formula	symmetry	method	remark	energy of mixing from In2Ga2Se3Te and In2Al2Se3Te in the Pm structure [meV/atom]
ordered In$_{0.5}$Al$_{0.25}$Ga$_{0.25}$Se$_{0.75}$Te$_{0.25}$	Pm	rSCAN	doubtful: it includes the strain energy of another functional's geometry	-3.687